We ran r2SCAN meta-GGA on a Ga atom (bonded to 4 O; 3.47 Å from the defect) at interstitial H (charge +1; as a hydroxyl; nearest metals Ga at 2.6 Å, Zn at 2.7 Å, In at 2.7 Å, In at 3.0 Å and In at 3.0 Å) in amorphous phase of InGaZnO4 (270 K/ps quench) (remark: not checked against measurements; a learned potential made the glass; includes a lasting rearrangement of the glass; without the cell's charged background, about 0.2 eV higher per unit of positive charge; with the core hole its sign may differ) and found that its initial-state Ga 1s binding-energy shift (relative to its element's mean in the defect-free film) is -0.07 eV and its initial-state Ga 1s binding-energy shift (relative to the same atom without the defect) is -0.16 eV.

When an inhibitor layer of acetylacetone (enol) (bound by Hacac → C5H7O2* + ½ H2) on clean TiN (100) facet (in-plane cell area 1.78 nm²) is calculated with RPBE//r2SCAN+rVV10 (remark: r2SCAN+rVV10 missed its lab check on layers' densities and losses; its electronic state is in doubt), the saturation coverage (until sites run out or further molecules gain over 1.5 eV less than the first) is 2.8 molecules per nm².

When a vacancy on the Rh sublattice at the Al-terminated (210) surface of CsCl-type RhAl (non-reconstructed surface, lowest-γ termination) is calculated with RPBE (remark: not checked against measurements), the effective formation energy (against the bulk, stoichiometric crystal at 300 °C) is 0.85 eV.

We ran ωB97M-V/C-PCM//B3LYP-D4 on the HF-aided reaction of Si(NH2)2(OH)-NHSiH3 (SiN cluster model) with liquid water to break the Si-N bond (plus 3 explicit H2O, etchant conc. 1 M, proceeding associatively) (remark: this method missed its lab check) and found that its Gibbs energy of the fourth transition state relative to the separated reactants (Si-N breaks, 25 °C) is -0.4 kJ/mol and its Gibbs energy of the product complex relative to the separated reactants (25 °C) is -68.2 kJ/mol.

We ran GGA-PBEsol on rutile TiO2 with 1 Mg_Ti and 1 V_O per 12-f.u. cell (zero-stress geometry in Pm, lowest-energy atomic arrangement found, directions of the perfect rutile cell, taking a ≤ b) (remark: not checked against measurements; the cell is polar, so this may be a frozen ferroelectric's response; undoped rutile TiO2 comes out much too soft; includes local shifts around the defects) and found that its ionic polarization from formal charges is 15.7 μC/cm².

When BaPdAs (space group P-6m2) (r2SCAN structure) is calculated with LAK + Boltzmann transport with a constant mean free path (remark: not checked against measurements; without dispersion, so weakly bound layers or chains may lie too far apart), the transverse orbital magnetoresistance Δρ/ρ (averaged over three axes, with field times mean free path at 100 T nm) is 0.24 %, the transverse orbital magnetoresistance Δρ/ρ (averaged over three axes, with field times mean free path at 1000 T nm) is 17 %, the longitudinal orbital magnetoresistance Δρ/ρ (averaged over three axes, with field times mean free path at 100 T nm) is 0.12 % and the longitudinal orbital magnetoresistance Δρ/ρ (averaged over three axes, with field times mean free path at 1000 T nm) is 4.0 %.

When F–H bond scission in adsorbed HF on Mo(321) with a F precoverage of 10.8 × 10^14 cm⁻² (slab cell with a surface area of 1.11 nm²) is calculated with RPBE//rev-vdW-DF2 (remark: the barrier may be too high, as the path starts above the reactants' lowest state), the activation barrier from the adsorbed reactant is 0.87 eV, the reverse activation barrier from the separately adsorbed products is 1.23 eV and the energy of the transition state relative to the gas-phase reactant is 0.88 eV.

When a free-standing HfO2 slab (parent phase: polar orthorhombic Pca21, orientation: (001), cation layers: 6) (polar axis c, in-plane lattice relaxed, with areas as cut, with 1 × (OH⁻ added on the positive face and H⁺ added on the negative face) per 26 Å² cell) is calculated with one-shot HSE06 on r2SCAN+rVV10 orbitals and geometries (remark: not checked against measurements), the surface energy (mean of both faces, relative to the crystal and free H2O at 0 K) is 1.24 J/m², the energy relative to the bulk monoclinic (P21/c) phase and free H2O at 0 K is 409.6 meV per cation and the energy of the crystal that it was cut from relative to the bulk monoclinic (P21/c) phase is 71.9 meV per cation.